| compound | system | functional | remark | result |
|---|---|---|---|---|
| β-Si3N4(0001) with 6.0 NH2/nm² and 6.0 NH/nm² | band of the symmetric N-H stretch of weakly hydrogen-bonded NH2 bonded to Si (3 modes per cell) at the reacting site after the step N-H* + SiMe3(NMe2) → N-SiMe2(NMe2)* + CH4, 1.5 nm² cell | PBEsol | the product may have lower forms | average interatomic distance in the bonds that stretch 1.024 Å |
| a-SiO2 with 4.1 surface OH sites per nm² | band of the O-H stretch of hydrogen-bonded OH bonded to Si (the 2nd highest in wavenumber of 3 such; one mode per cell) at the reacting site before the step O-H* + SiMe3Cl → O-SiMe3* + HCl, 1.5 nm² cell | r2SCAN+rVV10 | one small patch, and a learned potential made the glass | average interatomic distance in the bonds that stretch 0.972 Å; axial component of the bond's Cartesian interatomic force constant 44.3 eV/Å²; H···O hydrogen bond distance 1.89 Å |
| hydroxylated α-Al2O3(0001), with 15.3 bridging OH per nm² | band of the symmetric C-H stretch of CH3 bonded to O (3 modes per cell) at the reacting site after the step O-H* + Hf(OMe)4 → O-Hf(OMe)3* + MeOH, 1.4 nm² cell | PBEsol | the product may have lower forms | average interatomic distance in the bonds that stretch 1.110 Å |
| otherwise H-saturated Si(110) surface | band of the Si-N stretch of NH2 bonded to Si (mixed with the motion of the slab's own bonds; one mode per cell) at the reacting site after the step NH3(g) → NH2* + H* (at two bonded surface atoms (bare Si and bare Si)), 1.3 nm² cell | rev-vdW-DF2 | the product may have lower forms | average interatomic distance in the bonds that stretch 1.743 Å |
| clean Si0.75Ge0.25(001)-2×1 | band of the Si-H stretch of SiH bonded to Ge and two Si (one mode per cell) at the reacting site after the step SiH2Cl2(g) → SiHCl2* + H* (at the two atoms of one dimer (bare Si and bare Si)), 2.4 nm² cell | r2SCAN+rVV10 | the product may have lower forms | average interatomic distance in the bonds that stretch 1.492 Å; axial component of the bond's Cartesian interatomic force constant 16.2 eV/Å² |
| clean Ru(0001) surface | band of the symmetric N-H stretch of NH2 bonded to two Ru (one mode per cell) at the reacting site after the step NH3 → NH2* + H* (NH3 dissociates at a bond to H), 1.0 nm² cell | r2SCAN+rVV10 | the product may have lower forms | average interatomic distance in the bonds that stretch 1.017 Å; axial component of the bond's Cartesian interatomic force constant 39.7 eV/Å² |
| hydroxylated monoclinic HfO2(-111) slab carrying 2.3 bridging and 2.3 terminal OH groups per square nanometer | band of the Hf-O stretch of OH bonded to Hf (one mode per cell) at the reacting site after the step O-H* + HfI4 → O-HfI3* + HI, 1.3 nm² cell | PBEsol | the product may have lower forms | average interatomic distance in the bonds that stretch 1.997 Å |
| clean Si0.25Ge0.75(001)-2×1 | band of the symmetric Si-Cl stretch of Cl bonded to Si (mixed with the Si-Si stretch of SiH bonded to two Cl and Si; one mode per cell) at the reacting site after the step SiH2Cl2(g) → SiHCl2* + H* (at the two atoms of one dimer (bare Si and bare Si)), 2.5 nm² cell | rev-vdW-DF2 | the product may have lower forms | average interatomic distance in the bonds that stretch 2.076 Å |
| OH-covered monoclinic ZrO2(-111) (2.3 terminal OH nm⁻², 2.3 bridging OH nm⁻², 2.3 H2O nm⁻²) | band of the O-H stretch of hydrogen-bonded OH2 bonded to Zr (3 modes per cell), 1.3 nm² cell | r2SCAN+rVV10 | - | average interatomic distance in the bonds that stretch 1.009 Å; axial component of the bond's Cartesian interatomic force constant 30.4 eV/Å²; H···O hydrogen bond distance 1.65 Å |
| clean AlAs(110) | band of the As-H stretch of AsH bonded to Al and C (one mode per cell) at the reacting site after the step AsH2C(CH3)3(g) → AsHC(CH3)3* + H* (at two bonded surface atoms (bare Al and bare As)), 1.4 nm² cell | rev-vdW-DF2 | the product may have lower forms | average interatomic distance in the bonds that stretch 1.534 Å |
| hydroxylated rutile SnO2(110), with 4.7 terminal OH and 4.7 bridging OH per nm² | band of the Sn-O stretch of OH bonded to Sn (mixed with the torsion of OH bonded to Sn; 6 modes per cell), 1.3 nm² cell | rev-vdW-DF2 | - | average interatomic distance in the bonds that stretch 2.058 Å |